Simulation summary

trigonal Nb2ZrSnS8 (space group #156), neutral Nb monovacancy (site 1 of 2), supercell size: 48 atoms | r2SCAN+D3(BJ) | density of states within about 0.4 eV of the Fermi level 0.275 states/eV per atom
TiMnSb (space group P4/nmm), (001) surface, 6.0 Å film | PET-OMat-S (machine-learned potential) | surface energy 0.4 J/m2
8H-silicon carbide (space group #186), Cl replacing C (site 3 of 4), Cl doping level: 3.12% | optB88-vdW (remark: doubtful: the cell, or its vacuum, may be too small for this result) | calculated widest gap near the Fermi level 1.424 eV [measured: undoped SiC (8H, P63mc): band gap 2.86 eV (indirect, exciton gap)]
orthorhombic ReCs3O4 (space group #44), As replacing O (5-fold site), As doping level: 6.25% | HSEsol (remark: doubtful) | calculated widest gap near the Fermi level 1.304 eV
orthorhombic CuAg5Mg2 (space group #55) | DFT-r2SCAN | density of states within about 0.4 eV of the Fermi level 0.274 states/eV per atom
tetragonal MoHfN (space group #129) | r2SCAN+D3(BJ)-ATM | calculated band gap 0.0 eV
Ni2Pt2TiSi3 (space group P2) | DFT-r2SCAN | density of states within about 0.4 eV of the Fermi level 0.510 states/eV per atom
AgCu2SnSe4 (space group I-42m), neutral Sn-on-Se antisite, 32-atom cell, from the pure elements | PET-OMAD-S (machine-learned potential) | formation energy 0.8 eV